Simulation summary

A full inhibitor layer of (diethylamino)trimethylsilane (bound by SiMe3(NEt2) → SiC7H18N* + ½ H2) on bare Ru(0001) (1.57 nm² cell, 1.9 molecules per nm²) was studied in RPBE//r²SCAN+rVV10 (remark: r2SCAN+rVV10 missed its lab check on layers' densities and losses), where its mean reaction energy, ΔE_rxn, per molecule equals 1.32 eV and its reaction energy of putting back the most weakly held molecule equals 1.29 eV.

nitrogen substituting for oxygen in amorphous indium gallium zinc oxide (In:Ga:Zn = 3:2:1) (at an O site originally bonded to Ga at 1.88 Å, Zn at 1.98 Å, In at 2.36 Å, In at 2.58 Å) was studied in DD-PBE0 (remark: a learned potential made the glass; not checked against measurements, and a related check on crystals missed; a single hole may be bound too weakly; one site in one model), where its effective Hubbard correlation energy U of the defect equals -0.20 eV.

A Cl atom (in Cl3Hf; bonded to Hf, and to Cu of the surface; one of 2 alike) of the adsorbed product of the step HfCl4 → HfCl3* + Cl* on clean (111) surface of Cu₂O (coverage 0.81 per nm²) was studied in HSE06 ΔSCF on r²SCAN+rVV10 geometries (remark: its lab check passed, but had no case like this; another termination may be more stable; the surface is metastable, as it has a lower form; the product may have lower forms; less sure, as electrons probably drifted into a level that the hole pulls down), where its chlorine 2p3/2 ionisation energy referred to the adsorbate-free surface's vacuum level after calibration against a single measured line equals 204.19 eV.

An O atom (bonded to 1 In and 2 Zn; 3.06 Å from the defect) at an O vacancy holding one H (charge +1; as H on metal; the missing O was bonded to 2 In and 1 Zn; nearest metals In at 2.0 Å, Zn at 2.1 Å, In at 2.2 Å, In at 3.1 Å and Zn at 3.7 Å) in amorphous In-Zn oxide (In:Zn = 1:1) was studied in LAK on r²SCAN geometries (remark: such values missed their lab check; a learned potential made the glass), where its ¹⁷O quadrupole coupling constant (C_Q) equals 4.22 MHz.

Nb incorporated on the Si sublattice in 4H-SiC (4H polytype, quasi-cubic (k) Si site, charge +1, no free-carrier scattering, 1e20 defects/cm³, 300 K, relaxation-time approximation) was studied in r²SCAN + T-matrix and Boltzmann transport (remark: this method missed its lab check on dopants that give free carriers; the defect's scattering is probably a little low), where its frequency below which phonons carry 50% of the heat equals 2.6 THz and its MFP at the 50% point of the phonon thermal conductivity accumulation function equals 1500 nm.

Within r²SCAN + SOC + Boltzmann transport with a constant mean free path, tetragonal ZrNi₂Si₂ (zirconium nickel silicide) (#139) (r2SCAN structure) (remark: the same calculation in r2SCAN missed its lab check) is found to have a normal Hall coefficient at 295 K (low field along a, negative for n-type conduction) of 0.984 ×10⁻¹⁰ m³/C, an ordinary Hall coefficient R0 in the low-field limit (T = 295 K, H ∥ c, negative for electrons) of 0.196 ×10⁻¹⁰ m³/C and an orientationally averaged weak-field ordinary Hall coefficient at 295 K of 0.721 ×10⁻¹⁰ m³/C.

An In atom (bonded to 5 O and 1 H; to 5 O without the defect; 2.00 Å from the defect) at interstitial H (charge -1; as H on metal; nearest metals In at 1.7 Å, In at 2.0 Å, In at 3.0 Å, In at 3.1 Å and In at 3.1 Å) in In₂O₃ (amorphous) was studied in r2SCAN (remark: such values missed their lab check, which had only other elements; a learned potential made the glass; usually not the lowest form at this charge; includes a lasting rearrangement of the glass), where its ¹¹⁵In NQCC (C_Q) equals 191 MHz and its quadrupolar asymmetry equals 0.38.

Within B2GP-PLYP-D3(BJ)//ωB97X-D3(BJ), the dipolar dissociation (DD) channel e⁻ + CF₃I → I⁻ + [CF₃]⁺ + e⁻ (gas phase) (remark: not checked against measurements) is found to have a thermochemical threshold at 0 K of 8.32 eV.

Cl substituting for Sc at the coincidence interface of Al3Sc(111) with Ti(0001) (one solute atom per 0.87 nm², matched at 1:4 surface cells, rotated by 0°, Ti strained by -1.6% and -1.6%) was studied in PBEsol (remark: the same calculation in r2SCAN missed its lab check; an idealized interface, with no sites tried inside the Ti; the conductor would break within itself first), where its free-surface minus interface segregation energy per solute atom (Rice-Wang, negative = embrittling), with the solute on the Al₃Sc fracture surface equals -0.17 eV.

Within LAK on r²SCAN geometries, a Ga atom (bonded to 4 O; 3.60 Å from the defect) at an O vacancy holding two H (charge 0; as two H on metals; the missing O was bonded to 2 In, 1 Ga and 1 Zn; nearest metals In at 1.8 Å, Ga at 2.1 Å, Zn at 2.4 Å, In at 2.4 Å and In at 3.4 Å) in amorphous InGaZnO_x (In/Ga/Zn molar ratio 2/3/1) (remark: such values missed their lab check; a learned potential made the glass) is found to have a ⁷¹Ga quadrupole coupling constant (C_Q) of -8.2 MHz.

Within LAK on r²SCAN geometries, an In atom (bonded to 5 O at 2.04 to 2.41 Å) in InGaZnO₄ (amorphous, quench rate = 270 K/ps) (defect-free, quenched sample 6) (remark: such values missed their lab check, which had only other elements; a learned potential made the glass) is found to have a ¹¹⁵In NQCC (C_Q) of 235 MHz.

Within r²SCAN+rVV10, an unsupported (100) nanosheet of 12 cation layers taken from cubic rock-salt ZnO (Fm-3m) (bare) (remark: not checked against measurements) is found to have a cation-plane spacing d(1–2), numbered from the outermost plane, mean of top and bottom of 2.090 Å, a cation-plane spacing d(2–3), numbered from the outermost plane, mean of top and bottom of 2.142 Å, a cation-plane spacing d(3–4), numbered from the outermost plane, mean of top and bottom of 2.129 Å, a cation-plane spacing d(4–5), numbered from the outermost plane, mean of top and bottom of 2.129 Å, a cation-plane spacing d(5–6), numbered from the outermost plane, mean of top and bottom of 2.130 Å and a cation-plane spacing d(6–7), numbered from the outermost plane, mean of top and bottom of 2.132 Å.

Within RPBE//rev-vdW-DF2, adsorbed NH on Co/Si-terminated CoSi₂(110) (remark: the same calculation in rev-vdW-DF2 missed its lab check) is found to have a formation energy referenced to gas-phase NH₃ and H₂ of -0.26 eV.

Within r²SCAN+rVV10, α-quartz SiO2(0001) with 9.7 geminal silanols per nm², after adsorbing 4.2 HF per nm² (1.44 nm² cell) (remark: a rebuilt layer, which a real surface needn't reach; from a provisional projection) is found to have a mean ICOHP of the intact O–Si back bonds before modification, for surface O bonded to 1 H of the added atoms of -9.18 eV and a post-modification mean ICOHP of surviving back bonds to Si at surface O bonded to 1 added H of -9.63 eV.

interstitial H in amorphous Ga-Zn oxide (Ga:Zn = 5:1) (174-atom sample no. 1) was studied in HISS + transition-state theory with r²SCAN prefactors (remark: a learned potential made the glass; the activation energy is too high, to judge by measurements), where its activation energy Ea for diffusion of the defect with charge +1 between 100 and 400 °C equals 1.56 eV and its log10 of the diffusion prefactor in cm²/s (charge +1, 100 to 400 °C) equals -1.0.

The reaction [C2H3O2]* + Hf(MeCp)2Me(OMe) → Me* + [C2H3O2]Hf(MeCp)2(OMe) (Hf(MeCp)2Me(OMe) = methoxo(methyl)bis(methylcyclopentadienyl)hafnium) at a full inhibitor layer of acetic acid (bound by AcOH + NH2* → C2H3O2* + NH3; 4.3 per nm²), less one molecule per cell, on a-Si₃N₄ with 4.3 NH₂/nm² and 4.3 NH/nm² (1.16 nm² cell) was studied in rev-vdW-DF2//r²SCAN+rVV10 (remark: not checked against measurements; an unconfirmed saddle; its edge-sharing tetrahedra may be unusually reactive; one patch of a glass that a learned potential made; the slab has a lower form), where its ΔE‡ relative to the separated reactants equals 1.31 eV and its activation barrier relative to the adsorbed state equals 2.26 eV.

The reaction OH* + Hacac → acac* + H2O (Hacac = acetylacetone (enol)) on a-MoO₃ surface (4.1 OH nm⁻²) representing the native oxide of molybdenum (1.46 nm² cell, gas at 10 Pa) was studied in transition-state theory on optB88-vdW//r²SCAN+rVV10 (remark: r2SCAN+rVV10 missed its lab check on sticking probabilities; a structure isn't fully relaxed; one patch of a glass that a learned potential made), where its Arrhenius activation energy for reaction from the adsorbed state (250 °C) equals 0.38 eV and its log10[k(250 °C)/s⁻¹] for the adsorbed precursor state reacting equals 9.2.

Within r²SCAN+rVV10, antipolar orthorhombic Pbca Hf₀.₅Zr₀.₅O₂ with a lutetium cation fraction of 12.5% and a compensating oxygen-vacancy concentration of 3.12% of O sites (stress-free, one quasi-random Hf14Zr14Lu4O62 cell) (remark: not checked against measurements) is found to have an energy difference from the polar Pca2_1 phase, E − E(Pca2_1) of -3.2 meV per formula unit.

An O atom (bonded to 2 In and 2 Ga; 3.34 Å from the defect) at interstitial H (charge +1; as a hydroxyl; nearest metals Zn at 2.3 Å, Zn at 2.4 Å, In at 2.7 Å, In at 2.8 Å and Ga at 2.9 Å) in amorphous InGaZnO_x (In/Ga/Zn molar ratio 4/2/3) was studied in LAK on r²SCAN geometries (remark: such values missed their lab check; a learned potential made the glass; the structure isn't a minimum in HSE06; includes a lasting rearrangement of the glass), where its ¹⁷O quadrupole coupling constant (C_Q) equals -1.94 MHz.

nitrogen substituting for oxygen in amorphous indium gallium zinc oxide (In:Ga:Zn = 1:3:2) (at an O site originally bonded to Ga at 1.85 Å, In at 2.09 Å, In at 2.09 Å, Fermi level at the conduction band minimum, against ½N2 and ½O2) was studied in HISS (remark: a learned potential made the glass; not checked against measurements, and a related check on crystals missed; a single hole may be bound too weakly; one site in one model), where its defect formation energy E^f[X^q] for q = 0 equals 4.81 eV.

the elementary step SiFN(CH₃)₂* + * → SiN(CH₃)₂* + F* on NiSi₂(111) with Si termination was studied in rev-vdW-DF2 (remark: this method missed its lab check), where its intrinsic activation energy of the surface step, from the adsorbed reactant equals 1.00 eV.

Within PBEsol on r²SCAN+rVV10 geometries, a Pca2_1 HfO₂ (100) slab in vacuum (6 cation layers) (polar axis c, with 2 HCl taken up on each face per 25 Å² cell) (remark: not checked against measurements; sensitive to the arrangement of H) is found to have an abs(E_vac(top face) − E_vac(bottom face)) of 0.00 eV.

Within ωB97M-V//ωB97X-D3(BJ), gaseous W(CO)2 (name: dicarbonyltungsten) (remark: not checked against measurements; spin-contaminated) is found to have a vertical first electron affinity of 1.52 eV, an EA_ad of 1.56 eV and an anion vertical electron detachment energy (VEDE) of 1.60 eV.

an undercoordinated C atom with three Si neighbours near the interface of 4H-SiC/SiO₂ on the polar faces of the 4H-SiC (0.8 Å into the 4H-SiC from interface 2, the C face, (000-1), of 4H-SiC against SiO2, total charge 0, reaction: C• + H2 → C-H + H) was studied in RPBE (remark: one path at one site in one model; the products have a lower arrangement; the same calculation in HSE06 missed its lab check), where its energy of the reaction-path end point relative to the neutral dangling bond and H₂ at infinite separation equals 0.96 eV.

Within r²SCAN+rVV10, a Pca2_1 Hf₀.₅Zr₀.₅O₂ (101) slab in vacuum (8 cation layers) (polar axis c, Hf and Zr in alternate planes, at -3% biaxial strain, bare, faces named by its polarization as cut) (remark: not checked against measurements; the film left that phase as it relaxed, and what it became depends on the search) is found to have an effective coordination number (ECN) in cation layer 1, counting from the positively polarised face of 4.8, an effective coordination number (ECN) in cation layer 2, counting from the positively polarised face of 6.3, an effective coordination number (ECN) in cation layer 3, counting from the positively polarised face of 6.3, an effective coordination number (ECN) in cation layer 4, counting from the positively polarised face of 6.3, an effective coordination number (ECN) in cation layer 5, counting from the positively polarised face of 6.2 and an effective coordination number (ECN) in cation layer 6, counting from the positively polarised face of 6.2.

Within harmonic transition-state theory on optB88-vdW//rev-vdW-DF2, breakdown of CH₂C already adsorbed on molybdenum (110) into CH₂* and adsorbed C (remark: the same calculation in rev-vdW-DF2 missed its lab check on barriers) is found to have a log₁₀ of the forward rate constant kf (s⁻¹) at 200 °C of 0.8, a log₁₀ of the forward rate constant kf (s⁻¹) at 300 °C of 2.9, a log₁₀ of the forward rate constant kf (s⁻¹) at 400 °C of 4.5 and a log10 kb (s⁻¹ per site, unit coverages) at 300 °C of 0.6.

a 5-atom Bi cluster on Si(100)-(2×1), with one H on each dimer atom (lowest form found, unreacted with the surface) was studied in r²SCAN+rVV10 (remark: this method missed its lab check), where its Eb = (E_slab + n E_atom − E_cluster/slab)/n equals 1.97 eV.

F in an interstitial position in tetragonal Ru₂Al₃ intermetallic (#139) (most stable site, F next to 3 Al and 1 Ru, F taken from HF with release of H2) was studied in PBEsol on rescaled r²SCAN geometries (remark: not checked against measurements), where its heat of solution without zero-point correction equals 2.61 eV and its zero-point-corrected dissolution energy (zero-point term from r²SCAN) equals 2.55 eV.

a single gas-phase pair of neutral B and Zn atoms (lowest electronic state found, positive if the Zn end is positive) was studied in scalar-relativistic r²SCAN, where its permanent dipole moment (PDM) at R = 0.1 Å equals -1.05 D, its permanent dipole moment (PDM) at R = 0.125 Å equals -0.71 D, its permanent dipole moment (PDM) at R = 0.15 Å equals -0.48 D, its permanent dipole moment (PDM) at R = 0.2 Å equals -0.49 D, its permanent dipole moment (PDM) at R = 0.25 Å equals -0.76 D and its permanent dipole moment (PDM) at R = 0.3 Å equals -1.09 D.

aqueous-phase Ge–H bond breaking induced by HF₂⁻ in the GeH₂(SiH₃)–H cluster representing SiGe (3 further explicit waters, etchant at 1 mol/L, direct path with no adduct) was studied in B3LYP-D4/C-PCM (remark: this method missed its lab check; ωB97M-V's barriers for Ge and SiGe are far above those from measured etch rates), where its Gibbs free energy increase at 25 °C between the two points that define the ωB97M-V barrier equals 133.2 kJ mol⁻¹.

the gas-phase reaction Si2Cl6 + HF → Si(SiCl3)FCl2 + HCl was studied in transition-state theory on ωB97M(2)//PBE0-D3(BJ) (remark: not checked against measurements; the barrier from the reactants' complex may be much higher), where its log10(k′/s⁻¹), with k′ the pseudo-first-order rate constant at 100 Pa co-reactant and 200 °C equals -8.8, its log10(k′/s⁻¹), with k′ the pseudo-first-order rate constant at 100 Pa co-reactant and 300 °C equals -6.7 and its log10(k′/s⁻¹), with k′ the pseudo-first-order rate constant at 100 Pa co-reactant and 400 °C equals -5.2.

CHCHCHCHCHC* dissociation to CHCHCCHCHC* + H* at the (111) surface of nickel was studied in harmonic transition-state theory on optB88-vdW//rev-vdW-DF2 (remark: the same calculation in rev-vdW-DF2 missed its lab check on barriers), where its log₁₀ of the forward rate constant kf (s⁻¹) at 200 °C equals 7.5, its log₁₀ of the forward rate constant kf (s⁻¹) at 300 °C equals 8.6, its log₁₀ of the forward rate constant kf (s⁻¹) at 400 °C equals 9.3 and its log10 kb (s⁻¹ per site, unit coverages) at 300 °C equals 8.0.